DFT results

(112̄0) ordered In₀.₅Al₀.₅P surface (space group P3m1), film 18.0 angstroms in thickness
functional: r2SCAN meta-GGA
calculated minimum direct band gap: 1.957 eV
observed: In0.5Al0.5P (alloy, F-43m): smallest direct gap = 2.61 eV (film, 6e+17 carriers per cm³, p-type cladding layer in laser structure, photoreflectance)

(101̄0) 2H-GaP surface, film 10.1 angstroms in thickness
functional: HSE06@PBE
electron affinity χ: 3.48 eV
observed: GaP (F-43m): electron affinity = 4 eV (300 K)

(001) Cu₂LiF₅ surface (space group Cmcm), film 4.9 angstroms in thickness
functional: DFT (PBEsol)
electron affinity χ: 7.19 eV

Hf3N4 (space group Fd-3m)
functional: PET-MAD-S 1.6 (machine-learned potential)
enthalpy of formation: -1.93 eV per atom